formula, space group, theory, remark, mixing enthalpy with respect to P6322 SiO2 and P6322 GeO2 [meV/atom]
SiGe3O8, P3, MACE-MPA-0+D3(BJ) (machine-learned potential), doubtful: the cell and its end members may not have kept one structure, 3.984